r2SCAN+SOC run on Hf2Si (I4/mcm, no. 140), Ag-for-Hf substitution, 1 in 16 finished: density of states within about 0.4 eV of the Fermi energy = 0.531 states/eV per atom
DFT (PBEsol) run on NbNi (P4/mmm, no. 123) finished: theoretical band gap = 0.0 eV
vdW-DF3-opt1 run on Zr4Ta4Se15S (P3m1) finished: density of states within about 0.4 eV of the Fermi energy = 0.390 states/eV per atom
HSE06 hybrid DFT run on VMo4 (C2/m), (100) surface, 12.6 Å film (remark: doubtful: it includes the strain energy of another functional's geometry) finished: specific surface energy = 3.2 J/m²
PET-OMAD-S (machine-learned potential) run on YPt6Ga (P4/mmm, no. 123), Li-for-Ga substitution, 1 in 4 finished: ΔE_sub = 0.4 eV
vdW-DF3-opt2 run on Mg2BN2Br, thin (010)-oriented layer, about 10 Å thick finished: electron affinity χ = 3.2 eV
HSE06 hybrid DFT run on Zr2InN MAX phase, S-for-N substitution, 1 in 8 finished: density of states within about 0.4 eV of the Fermi energy = 0.333 states/eV per atom
PBEsol+SOC run on DyRuAsO (P4/nmm), (100) surface, 4.0 Å film finished: net magnetic moment μ = 1.2 μB per atom
MACE-MPA-0 (machine-learned potential) run on Sr2Bi2O2S3 (C2/m, no. 12), (010)-oriented surface, 7.9 Å film finished: specific surface energy = 0.5 J/m²
HSE06 hybrid DFT run on Hf4NiSi (I422, no. 97), Mn-for-Ni substitution, 1 in 4 (remark: doubtful: it includes the strain energy of another functional's geometry) finished: ΔE_sub = 2.5 eV
DFT (PBEsol) run on TiGeO4 (I4_1md, no. 109), neutral Ti vacancy, 48-atom cell, from the pure elements finished: formation energy = 15.1 eV
WC run on TaMo4CN4 (P3m1, no. 156), neutral Mo vacancy (site 4 of 4), 40-atom cell, from the pure elements (remark: doubtful: it includes the strain energy of another functional's geometry) finished: formation energy = 3.7 eV
DFT (PBEsol) run on CuIn (I4/m, no. 87), neutral In interstitial, 24-atom cell finished: density of states within about 0.4 eV of the Fermi energy = 0.354 states/eV per atom
DFT (PBEsol) run on Ca2MnV2O8 (C2/m) finished: enthalpy of formation = -2.6 eV per atom
DFT (PBEsol) run on Ti4TaAl5 (P4/mmm, no. 123), (110)-oriented surface, 4.0 Å film finished: E_vac − E_F = 4.0 eV
r2SCAN meta-GGA run on LaAuZn2Ge (I4mm, no. 107), (100)-oriented surface, 6.3 Å film finished: density of states within about 0.2 eV of the Fermi energy = 0.468 states/eV per atom